DFT results

hexagonal Y5As3 (P63/mcm), Sc substituting for Y (Sc_Y) (15-fold site), 1-in-20 replacement by PET-MAD-S 1.6 (machine-learned potential) -> substitution energy E_sub 0.33 eV
orthorhombic YAuOSe (Cmme), N substituting for O (N_O), 1-in-8 replacement by SevenNet-l3i5 (machine-learned potential) -> substitution energy E_sub 4.25 eV
orthorhombic BaScAuTe3 (Cmcm), S substituting for Te (S_Te) (3-fold site), 1-in-18 replacement by r²SCAN -> substitution energy E_sub -0.57 eV
wurtz-stannite Cu2HgSiS4, Te substituting for S (Te_S) (site 3 of 3), 1-in-16 replacement by MACE-MPA-0 (machine-learned potential) -> substitution energy E_sub 0.90 eV
rhombohedral TiW3 (R-3m), Re substituting for W (Re_W), 1-in-24 replacement by HSE -> substitution energy E_sub -0.79 eV
ceria (CeO2) (Fm-3m), H substituting for O (H_O), 1-in-32 replacement by HSE (remark: doubtful: it includes the strain energy of another functional's geometry) -> substitution energy E_sub 4.01 eV
trigonal HfCo2NiSi5 (P3m1), Ge substituting for Si (Ge_Si) (site 5 of 5), 1-in-20 replacement by SevenNet-0 (machine-learned potential) -> substitution energy E_sub 0.42 eV
tetragonal Pd12CuIn3 (P4/mmm), Sn substituting for In (Sn_In) (site 1 of 2), 1-in-6 replacement by GGA-PBEsol -> substitution energy E_sub -0.34 eV